Calculated properties

[BEEF-vdW] M-gadolinium tantalate, La_Ta, 1 in every 4 substituted (remark: doubtful: it includes the strain energy of another functional's geometry): energy of substitution = 3.7 eV
[r²SCAN+rVV10] La3AlO6 [Cmc21], Se_O (site 3 of 4), 1 in every 24 substituted: energy of substitution = 4.0 eV
[MS1] RbSnSe2S [P-1], P substituting for Se (5-fold site), 1 in 12 (remark: doubtful: it includes the strain energy of another functional's geometry): energy of substitution = 1.2 eV
[WC] SrMg4Y3 [P4/mmm], Ag_Mg, 1 in every 16 substituted (remark: doubtful: it includes the strain energy of another functional's geometry): energy of substitution = -0.4 eV
[DFT-PBEsol] eulytine (bismuth orthosilicate), Re_Bi, 1 in every 8 substituted: energy of substitution = 3.9 eV
[PET-OMat-S (machine-learned potential)] Zr2BrCl5 [Amm2], Te substituting for Br, 1 in 4 (remark: doubtful: it includes the strain energy of another functional's geometry): energy of substitution = 1.0 eV
[PET-OMat-S (machine-learned potential)] LiInPb2O6 [R3], Hg_In, 1 in every 4 substituted: energy of substitution = 4.6 eV
[DFT (LDA)] RuIr [Cm], Au substituting for Ru (site 5 of 5), 1 in 15 (remark: doubtful: it includes the strain energy of another functional's geometry): energy of substitution = 1.5 eV
[PET-OMat-S+D3(BJ) (machine-learned potential)] β-GaS [P63/mmc], Sb substituting for S, 1 in 16: energy of substitution = 2.6 eV
[PET-MAD-S 1.6 (machine-learned potential)] Cr3MnGa2 [P4mm], Ge substituting for Ga (next to 6 Cr, 4 Ga and 4 Mn), 1 in 8: energy of substitution = 0.3 eV
[r²SCAN+rVV10] MgSc2Co [P4/mmm], Zr substituting for Sc, 1 in 16 (remark: doubtful: it includes the strain energy of another functional's geometry): energy of substitution = 0.3 eV
[DFT-PBEsol] CsRb2OsO4 [I-4m2], Ir_Os, 1 in every 4 substituted (remark: doubtful: two programs disagree under PBEsol): energy of substitution = 0.9 eV
[r²SCAN+D3(BJ)] TaMo3S6Se2 [P-6m2], Cl_S (site 3 of 3), 1 in every 18 substituted: energy of substitution = 1.0 eV
[DFT-PBEsol] Zn5STe4 [Cm], Ga_Zn (next to 4 Te), 1 in every 25 substituted (remark: doubtful): energy of substitution = 1.1 eV
[DFT (r2SCAN)] La2Pd4Sn3Ge [C222], Mg_Sn (4-fold site), 1 in every 9 substituted: energy of substitution = 0.1 eV
[DFT (r2SCAN)] Ba6PtSb2 [P31m], P_Sb, 1 in every 6 substituted: energy of substitution = 0.4 eV
[r²SCAN+rVV10] Nb2MoRu [Fm-3m], Pb substituting for Mo, 1 in 8: energy of substitution = 2.6 eV
[DFT (LDA)] ZrOsAs [P31m], Al_As (next to 6 Os and 3 Zr), 1 in every 9 substituted (remark: doubtful: it includes the strain energy of another functional's geometry): energy of substitution = -0.6 eV
[SevenNet-0 (machine-learned potential)] BaHf2O5 [C2/m], P_O (site 5 of 8), 1 in every 30 substituted: energy of substitution = 6.3 eV
[PET-OMat-S (machine-learned potential)] ScInS2 [R-3m], Zn_In, 1 in every 7 substituted (remark: doubtful: the cell's symmetry or starting geometry may have kept it from a lower structure): energy of substitution = 1.0 eV
[SevenNet-l3i5 (machine-learned potential)] delta-AuSn [P63/mmc], Mo_Sn, 1 in every 16 substituted: energy of substitution = 2.8 eV
[vdW-DF3-opt1] 4H-Ge [P63/mmc], Ru substituting for Ge (site 2 of 2), 1 in 32 (remark: doubtful: it includes the strain energy of another functional's geometry): energy of substitution = 1.4 eV
[MACE-MPA-0 (machine-learned potential)] NiAuSn6 [C2/m], As_Sn (site 3 of 4), 1 in every 24 substituted: energy of substitution = -0.1 eV
[r²SCAN+rVV10] ScNbCo4 [F-43m], Zn_Co, 1 in every 16 substituted: energy of substitution = -0.1 eV
[DFT (r2SCAN)] Ba2Nb5O9 [P4/mmm], Ca_Ba, 1 in every 4 substituted: energy of substitution = 0.9 eV
[PET-OMAD-S (machine-learned potential)] IrSn [P-3m1], Cd_Ir, 1 in every 18 substituted: energy of substitution = 0.4 eV
[DFT (r2SCAN)] Ca2YAu2AgIn3 [Cm], Cd substituting for Ca, 1 in 6: energy of substitution = 1.6 eV
[SevenNet-l3i5 (machine-learned potential)] G-phase MnAl12, Bi_Mn, 1 in every 4 substituted: energy of substitution = 4.2 eV
[SevenNet-0 (machine-learned potential)] Ba3Sr4O7 [Immm], Se_O (site 4 of 4), 1 in every 14 substituted: energy of substitution = 2.3 eV
[PET-OMAD-S (machine-learned potential)] WMoC2 [Imm2], Se_C (next to 4 Mo and 2 W), 1 in every 16 substituted: energy of substitution = 2.8 eV
[vdW-DF] La3HfBi5 [P63/mcm], Y substituting for La, 1 in 12 (remark: doubtful: it includes the strain energy of another functional's geometry): energy of substitution = 0.6 eV
[DFT (LDA)] Nb2AsP [C2], Bi_P (site 2 of 2), 1 in every 9 substituted (remark: doubtful: it includes the strain energy of another functional's geometry): energy of substitution = 3.4 eV